Computed values

We ran PET-OMat-S+D3(BJ) (machine-learned potential) on HfZrSSe3 [Cm] and found that its B_0 is 38 GPa.
We ran DFT-PBEsol on RhCo2Ni [#99] and found that its B_0 is 241 GPa.
We ran PET-OMat-S (machine-learned potential) on TiNbCo2Al10 [I4/mmm] and found that its B_0 is 112 GPa.
We ran PET-OMAD-S (machine-learned potential) on Lu3Sc3Al2N [#42] and found that its B_0 is 74 GPa.
We ran PET-OMAD-S (machine-learned potential) on KNaSrCaBr6 [R3] and found that its B_0 is 20 GPa.
When Ti4CoAg [#123] is calculated with MACE-MPA-0 (machine-learned potential), the B_0 is 142 GPa.
When Ti4CdCu [#59] is calculated with DFT-PBEsol, the B_0 is 122 GPa.
When Au2AgIn [#119] is calculated with DFT-PBEsol, the B_0 is 128 GPa.
When Zn2WO4 [#15] is calculated with DFT-PBEsol, the B_0 is 90 GPa.
When HfTi2Mo9 [#71] is calculated with PET-MAD-S 1.6 (machine-learned potential), the B_0 is 180 GPa.
When In3Ga4P2As5 [#8] is calculated with DFT-r2SCAN, the B_0 is 68 GPa.
When L12 Pt3Al is calculated with PET-OMat-S (machine-learned potential), the B_0 is 217 GPa.
We ran PET-OMat-S (machine-learned potential) on HfNiGe [P63mc] and found that its B_0 is 141 GPa.
We ran DFT-PBEsol on BaRhB [#129] and found that its B_0 is 39 GPa.
We ran MACE-MPA-0 (machine-learned potential) on RhBi4 [#125] and found that its B_0 is 56 GPa.
We ran MACE-MPA-0 (machine-learned potential) on ordered Mg1.5Zn0.25Cd0.25IrSi [#8] and found that its B_0 is 125 GPa.
When CsHgBrCl2 [#11] is calculated with DFT-PBEsol, the B_0 is 7 GPa.
When BaMgCu2Si2 [#164] is calculated with DFT-HSE06, the B_0 is 67 GPa.
We ran MACE-MPA-0 (machine-learned potential) on Ti2NbSb [#123] and found that its B_0 is 137 GPa.
We ran PET-MAD-S 1.6 (machine-learned potential) on MoRh6Ga [#123] and found that its B_0 is 232 GPa.
When V4FeCo3Pt2Ni6 [C2] is calculated with MACE-MPA-0 (machine-learned potential), the B_0 is 210 GPa.
When Ti2WCr3 [#123] is calculated with MACE-MPA-0 (machine-learned potential), the B_0 is 193 GPa.
We ran PET-OMat-S (machine-learned potential) on AgAuSb2Te2 [#8] and found that its B_0 is 25 GPa.
We ran DFT-PBEsol on Ba4As [#221] and found that its B_0 is 17 GPa.